Task: estimate the HSE06 ΔSCF on r2SCAN+rVV10 geometries result for a Cl atom (in Cl2MoO2; bonded to Mo; one of 2 alike) of reacted MoO2Cl2 (inserted into a surface Ge-Ge bond) on H–Ge(100)(2×1) with one Ge–H bond per dimer atom (at a coverage of 0.78/nm²) (remark: not checked against measurements; other products may be lower; less sure, as electrons probably drifted into a level that the hole pulls down).
Answer: Cl 2p3/2 BE shift (reference: Cl attached to Mo in MoO2Cl2 vapor) -3.75 eV

Task: estimate the r2SCAN ΔSCF on r2SCAN+rVV10 geometries result for a Cl atom (bonded to 2 Ga of the surface) of reacted SiMe3Cl (split into C3H9Si (on O) and Cl (on Ga)) on bare (010) β-Ga2O3 (at a coverage of 0.73/nm²) (remark: not checked against measurements; the surface is metastable, as it has a lower form; other products may be lower).
Answer: Cl 2p3/2 binding energy minus that of Cl bonded to Si in gaseous SiMe3Cl 0.04 eV, initial-state part of the Cl 2p3/2 shift (relative to Cl bonded to Si in gaseous SiMe3Cl) 1.68 eV and final-state (screening) part of the Cl 2p3/2 shift (relative to Cl bonded to Si in gaseous SiMe3Cl) -1.64 eV

Task: estimate the r2SCAN ΔSCF on r2SCAN+rVV10 geometries result for a Cl atom (bonded to Nb; Cl-Nb 2.33 Å; one of 4 alike) of intact adsorbed NbCl5 on H–Si(100)(2×1) with one Si–H bond per dimer atom (at a coverage of 0.85/nm²) (remark: not checked against measurements; less sure, as electrons probably drifted into a level that the hole pulls down).
Answer: Cl 2p3/2 CLS relative to gas-phase NbCl5 (Cl bonded to Nb, averaged over 5 atoms) -2.14 eV and ΔE_FS(Cl 2p3/2) relative to the mean over 5 Cl atoms bonded to Nb in gaseous NbCl5 -1.43 eV

Task: estimate the PBEsol ΔSCF on r2SCAN+rVV10 geometries result for a Cl atom (bonded to 3 Ta of the surface) of reacted TaCl5 (split into Cl3Ta (on Ta) and 2 × Cl (on Ta)) on uncovered (110) face of tantalum (at a coverage of 0.81/nm²) (remark: not checked against measurements; other products may be lower).
Answer: ΔE_B(Cl 2p3/2) + Φ(adsorbate-free surface), relative to the average over 5 Cl bonded to Ta in gaseous TaCl5 -1.35 eV

Q: What does HSE06 ΔSCF on r2SCAN+rVV10 geometries give for a Cl atom (in Cl3Si; bonded to Si, and to Zn of the surface) of the adsorbed product of the step SiCl3* → SiCl2* + Cl* (earlier: Si2Cl6 dissociates at its bond to SiCl3; SiCl3 = trichlorosilyl) on adsorbate-free wurtzite-type ZnO(10-10) (at a coverage of 0.75/nm²) (remark: not checked against measurements; the product may have lower forms)?
A: The Cl 2p3/2 BE shift (reference: Cl attached to Si in Si2Cl6 vapor) is -1.88 eV.

Q: What does r2SCAN ΔSCF on r2SCAN+rVV10 geometries give for a Cl atom (bonded to 2 In of the surface) of reacted HfCl4 (split into Cl3Hf (on In and O) and Cl (on In)) on bare bixbyite In2O3(111) (coverage 0.56 per nm²) (remark: not checked against measurements; other products may be lower)?
A: The Cl 2p3/2 BE shift (reference: Cl attached to Hf in HfCl4 vapor) is -2.80 eV, the Cl 2p3/2 CLS in the initial-state approximation, relative to Cl bonded to Hf in isolated HfCl4 molecules is -1.15 eV and the screening contribution to the Cl 2p3/2 binding energy shift with respect to Cl bound to Hf in gaseous HfCl4 is -1.65 eV.

Q: What does HSE06 ΔSCF on r2SCAN+rVV10 geometries give for a Cl atom (bonded to Ta, and to In of the surface) of intact adsorbed TaCl5 on OH-terminated amorphous InGaZnO4 (6.9 OH nm⁻²) (at a coverage of 0.86/nm²) (remark: not checked against measurements; one small patch, and a learned potential made the glass; the surface is metastable, as it has a lower form; at best metastable, as a reacted form is lower; a bond of the surface opens)?
A: The Cl 2p3/2 CLS relative to gas-phase TaCl5 (Cl bonded to Ta, averaged over 5 atoms) is -2.25 eV.

Q: What does all-electron r2SCAN ΔSCF on r2SCAN+rVV10 geometries give for a Cl atom (bonded to Ga) of gaseous gallium monochloride (GaCl) (isolated-molecule calculation) (remark: its lab check passed, but lacked some of these elements)?
A: The Cl 2p3/2 BE shift (reference: Cl attached to H in HCl vapor) is -2.38 eV.

Task: estimate the PBEsol ΔSCF on r2SCAN+rVV10 geometries result for a Cl atom (bonded to Ir of the surface; one of 3 alike) of reacted SnCl4 (split into ClSn (on Ir) and 3 × Cl (on Ir)) on Ir(111) with one fcc-bound O atom per four top-layer Ir atoms (2×2 periodicity) (at a coverage of 0.98/nm²) (remark: not checked against measurements; other products may be lower).
Answer: ΔBE(Cl 2p3/2) vs. Cl bonded to Sn in SnCl4(g) (adsorbate-free surface work function Φ added) -3.07 eV

Task: estimate the PBEsol ΔSCF on r2SCAN+rVV10 geometries result for a Cl atom (in Cl3Ti; bonded to Ti, and to W of the surface) of the adsorbed product of the step TiCl4 → TiCl3* + Cl* on W(110), with half a layer of O in threefold hollows (2×1) (coverage 0.88 per nm²) (remark: not checked against measurements; the product may have lower forms).
Answer: ΔBE(Cl 2p3/2) vs. Cl bonded to Ti in TiCl4(g) (adsorbate-free surface work function Φ added) -1.90 eV

Task: estimate the r2SCAN ΔSCF on r2SCAN+rVV10 geometries result for a Cl atom (bonded to Mo, and to Rh of the surface; one of 2 alike) of intact adsorbed MoOCl4 on uncovered (111) face of rhodium (at a coverage of 1.01/nm²) (remark: not checked against measurements; at best metastable, as a reacted form is lower).
Answer: ΔBE(Cl 2p3/2) vs. Cl bonded to Mo in MoOCl4(g) (adsorbate-free surface work function Φ added) -2.43 eV, Cl 2p3/2 BE shift, initial-state part (adsorbate-free surface WF added, reference: Cl bonded to Mo in gas-phase MoOCl4) -0.04 eV and Cl 2p3/2 BE shift due to final-state effects, referenced to Cl bound to Mo in MoOCl4 vapor (WF of the adsorbate-free surface added to the BE) -2.39 eV

Task: estimate the RPBE ΔSCF on r2SCAN+rVV10 geometries result for a Cl atom (in Cl2HSi; bonded to Si) of reacted SiHCl3 (split into Cl2HSi (on Cu) and Cl (on Cu)) on uncovered (100) face of copper (at a coverage of 0.99/nm²) (remark: not checked against measurements; other products may be lower).
Answer: ΔBE(Cl 2p3/2) vs. Cl bonded to Si in SiHCl3(g) (adsorbate-free surface work function Φ added) -3.11 eV

Task: estimate the PBEsol ΔSCF on r2SCAN+rVV10 geometries result for a Cl atom (bonded to Al of the surface) of the adsorbed product of the step AlCl3 → AlCl2* + Cl* on uncovered (111) face of aluminum (at a coverage of 0.91/nm²) (remark: not checked against measurements; the product may have lower forms).
Answer: ΔBE(Cl 2p3/2) vs. Cl bonded to Al in AlCl3(g) (adsorbate-free surface work function Φ added) -4.21 eV

Q: What does HSE06 ΔSCF on r2SCAN+rVV10 geometries give for a Cl atom (bonded to Hf; one of 4 alike) of intact adsorbed HfCl4 on α-cristobalite SiO2(101) with 4.9 OCH3 per nm² (coverage 0.61 per nm²) (remark: not checked against measurements)?
A: The Cl 2p3/2 BE shift (reference: Cl attached to Hf in HfCl4 vapor) is -3.14 eV.

Task: estimate the r2SCAN ΔSCF on r2SCAN+rVV10 geometries result for a Cl atom (in Cl3Ti; bonded to Ti, and to Zr of the surface; Cl-Ti 2.36 Å, Cl-surface Zr 2.72 Å) of the adsorbed product of the step O-H* + TiCl4 → O-TiCl3* + HCl on hydroxylated monoclinic ZrO2(-111), with 4.5 bridging OH per nm² (coverage 0.75 per nm²) (remark: not checked against measurements; the product may have lower forms).
Answer: Cl 2p3/2 BE shift (reference: Cl attached to Ti in TiCl4 vapor) -2.11 eV, Cl 2p3/2 CLS in the initial-state approximation, relative to Cl bonded to Ti in isolated TiCl4 molecules -0.99 eV and screening contribution to the Cl 2p3/2 binding energy shift with respect to Cl bound to Ti in gaseous TiCl4 -1.12 eV

Task: estimate the HSE06 ΔSCF on r2SCAN+rVV10 geometries result for a Cl atom (bonded to 2 La of the surface; accepting 2 H bonds from O) of reacted HCl (split into Cl (on La) and H (on O)) on hydroxyl-terminated hexagonal La2O3(0001) with a surface OH density of 10.0 nm⁻² (at a coverage of 0.83/nm²) (remark: not checked against measurements; one of several forms of this termination; the surface is metastable, as it has a lower form; other products may be lower; a little less sure, as it converged slowly).
Answer: Cl 2p3/2 BE shift (reference: Cl attached to H in HCl vapor) -5.71 eV